Computed values

SrGa₂SiO₆ in C2/c by DFT-r2SCAN => mean electron effective mass 0.44 electron masses